Calculated properties

## orthorhombic VMoB₄ [#71]
r²SCAN results
electric field gradient V_zz at V: 1.70 ×10²¹ V/m²
EFG asymmetry (V): 0.90
abs(C_Q) for V: 2.13 MHz
highest V NQR frequency: 0.417 MHz
electric field gradient V_zz at Mo: 3.21 ×10²¹ V/m²
EFG asymmetry (Mo): 0.81

## tetragonal MgRuZn₂ [#123], 99Ru Mössbauer parameters
r²SCAN results
Ru Mössbauer shift δ (w.r.t. Ru metal): -0.63 mm/s
electric quadrupole interaction parameter eQV_zz for ruthenium: 0.27 mm/s
electric field gradient V_zz at Ru: 3.52 ×10²¹ V/m²
EFG asymmetry (Ru): 0.00

## BaRhIn3 [Cmmm]
r²SCAN results
abs. cross section per particle volume (small sphere in water, 400–700 nm): 19 μm²/μm³
abs. cross section per particle volume (small sphere in water, 700–1350 nm): 6.1 μm²/μm³

## orthorhombic BaNi₂Ga₃ [#63]
r²SCAN results
electric field gradient V_zz at Ba: -14.3 ×10²¹ V/m²
EFG asymmetry (Ba): 0.40
abs(C_Q) for Ba: 81.7 MHz
highest Ba NQR frequency: 41.9 MHz
electric field gradient V_zz at Ni: 1.45 ×10²¹ V/m²
EFG asymmetry (Ni): 0.56

## tetragonal Sr₂Zn₇Ga [#115]
r²SCAN results
abs(C_Q) for Ga: 14.9 MHz
highest Ga NQR frequency: 7.43 MHz

## rhombohedral MnGeF₆ [#148]
r2SCAN+U results
E_f: -2.82 eV/atom

## orthorhombic Sr₁₀Al₄Si₆O [#71]
r²SCAN results
Im ε_inter at ħω = 0.5 eV: 7.2
Im ε_inter at ħω = 0.75 eV: 11
Im ε_inter at ħω = 1 eV: 7.5
Im ε_inter at ħω = 1.25 eV: 9.9
Im ε_inter at ħω = 1.5 eV: 8.7
Im ε_inter at ħω = 2 eV: 13

## FeIn2TeO8 [Cmmm]
r2SCAN+U results
logarithmic derivative of the magnetic moment with respect to volume: 0.80
bulk modulus (K): 161 GPa

## monoclinic Ag₅Bi₂F₁₂ [#12]
r²SCAN results
computed dE_g^dir/d ln V: 1.14 eV
logarithmic derivative of the magnetic moment with respect to volume: 0.01
bulk modulus (K): 56.1 GPa

## monoclinic Rb₂Mg₂O₃ [#14]
r²SCAN results
m_h* at 8° from [101]: 5.5 m_0
m_h* at 15° from [10−1]: 16 m_0
m*_h,b: 17 m_0

## YAg2CuF8 [P-1]
r²SCAN results
elastic stiffness constant C24: 3.8 GPa
elastic stiffness constant C25: 1.2 GPa
elastic stiffness constant C26: -10.7 GPa
elastic stiffness constant C34: -5.7 GPa
elastic stiffness constant C35: 0.5 GPa
elastic stiffness constant C36: -1.4 GPa

## KLiPaTe3 [Cmcm]
r2SCAN+rVV10 results
energy above the hull (EAH): 0.0 meV/atom
cohesive energy: 4.02 eV/atom
ρ_calc: 5.50 g/cm³
heat of formation with spin-orbit effects included: -1.200 eV/atom

## cubic InF₃ [#221]
r²SCAN results
E_f: -2.79 eV/atom
observed: InF3 (R-3c): formation enthalpy -3.0831 eV/atom (298 K)

## tetragonal Ba₂SrPd₄Bi₃ [#115]
r2SCAN+rVV10 results
electronic DOS at the Fermi energy: 0.46 per eV per atom

## orthorhombic CsI₅ [#63]
r2SCAN+rVV10 results
mean Bader atomic volume of cesium: 40.3 Å³
mean Bader atomic volume of iodine: 47.5 Å³

## monoclinic Ba₂SrSn₂As₄ [#12]
r2SCAN+rVV10 results
abs(C_Q) for Sr: 13.9 MHz
highest Sr NQR frequency: 2.26 MHz
electric field gradient V_zz at Sn: -18.1 ×10²¹ V/m²
EFG asymmetry (Sn): 0.53

## K5AuO2Br2 [Pbam]
r2SCAN+rVV10 results
effective hole mass along the crystallographic c axis: 4.2 m_0
effective mass of holes in the a direction: 5.2 m_0
m*_h,b: 15 m_0

## monoclinic Ir₃S₄ [#12]
r²SCAN results
plasma energy: 1.43 eV
root-mean-square Fermi velocity: 2.85 ×10⁵ m/s
ρλ: 72.5 ×10⁻¹⁶ Ω m²
minimum plasma energy ħω_p: 1.22 eV
maximum Drude plasma frequency: 1.64 eV
product of bulk resistivity and mean free path (ρ_0λ) along the optimal axis: 57.4 ×10⁻¹⁶ Ω m²

## trigonal Th₂AmO₆ [#164]
r²SCAN results
electric field gradient V_zz at Th: -2.59 ×10²¹ V/m²
EFG asymmetry (Th): 0.04
abs(C_Q) for Th: 195 MHz
highest Th NQR frequency: 58.4 MHz

## rhombohedral CaBiGa₂O₆ [#146]
r²SCAN results
average net Bader charge per Ca atom: 1.62 e
average net Bader charge per Bi atom: 2.14 e
average net Bader charge per Ga atom: 2.00 e
average net Bader charge per O atom: -1.29 e

## monoclinic BaErF₅ [#15]
r²SCAN results
valence-band separation E_v1 − E_v2: 0.03 eV

## tetragonal Pt₉Sn₂Sb [#123]
r²SCAN results
computed E_gap: 0.00 eV

## trigonal Ba₂CaS₃ [#164]
r2SCAN+rVV10 results
elastic shear modulus: 29.5 GPa
elastic modulus (E): 74.1 GPa
Poisson's ratio σ: 0.26
ρ_calc: 3.90 g/cm³
bulk modulus (K): 50.7 GPa
universal anisotropy factor A_U: 0.72

## orthorhombic Ba₆Sr₂Cu₇CoO₂₄ [#25]
r²SCAN results
magnetization M: 0.06 μ_B/atom